DFT results

| Compound | System | Functional | Remark | Result |
|---|---|---|---|---|
| O$_3$* → O$_2$* + O* on Ir(211) with 9.1 × 10¹⁴ O atoms/cm² present beforehand | 1.09 nm² cell | rev-vdW-DF2 | this method missed its lab check on clean surfaces' barriers; the layer rearranges into a higher form than its reference, and a lower one may exist; the layer has a lower arrangement that the search missed; the search may have missed a lower arrangement of the layer; no saddle, as the path falls straight to the products | maximum of the proposed path's energy profile (separately adsorbed products set to zero) 2.60 eV |
| dissociation of adsorbed CuI into Cu and I on the Al-terminated (001) surface of θ-CuAl$_2$ at a CH$_3$ precoverage of 6.8 nm⁻² | 1.46 nm² cell | rev-vdW-DF2 | this method missed its lab check on clean surfaces' barriers; the surface itself rearranges; the layer rearranges into a higher form than its reference, and a lower one may exist; an adsorbed atom has sunk below the surface; no saddle, as the path falls straight to the products | maximum of the proposed path's energy profile (separately adsorbed products set to zero) 0.25 eV |
| cleavage of H$_2$O$_2$* to 2 OH* on Mo(110) at 2.3 EtCp nm⁻² precoverage | 1.75 nm² cell | optB88-vdW//rev-vdW-DF2 | the same calculation in rev-vdW-DF2 missed its lab check on clean surfaces' barriers; no saddle, as the path falls straight to the products | maximum of the proposed path's energy profile (separately adsorbed products set to zero) 5.31 eV |
| surface reaction Si$_3$H$_8$_ad → SiH$_3$SiH$_2$SiH$_2$_ad + H_ad on Si-terminated Mo$_3$Si(110) in the presence of 5.9 coadsorbed I per nm² | 1.35 nm² cell | optB88-vdW//rev-vdW-DF2 | the same calculation in rev-vdW-DF2 missed its lab check on clean surfaces' barriers; the barrier may be far too high, as the top wasn't joined to the reactant; getting through the layer probably has a higher barrier; no saddle, as the path falls straight to the products | maximum of the proposed path's energy profile (separately adsorbed products set to zero) 0.51 eV; maximum energy along the proposed reaction path, relative to the gas-phase reactant 0.57 eV |
| the reaction O2* → 2 O* on Ru(0001) precovered with 1.3 hfac per nm² | 1.59 nm² cell, hfac: hexafluoroacetylacetonate | rev-vdW-DF2 | this method missed its lab check on clean surfaces' barriers; no saddle was found on the path | maximum of the proposed path's energy profile (separately adsorbed products set to zero) 4.04 eV |
| reaction Si$_2$H$_6$* → 2 SiH$_3$* on Si-terminated NiSi$_2$(111) precovered with 5.2 CH$_2$CHCH$_2$ per nm² | 1.15 nm² cell | r2SCAN+rVV10//rev-vdW-DF2 | the same calculation in rev-vdW-DF2 missed its lab check on clean surfaces' barriers; the surface itself rearranges; the layer has a lower arrangement that the search missed; counts from the reactant's rearranged layer; the search may have missed a lower arrangement of the layer; no saddle, and the path may rise further | maximum of the proposed path's energy profile (separately adsorbed products set to zero) 3.38 eV |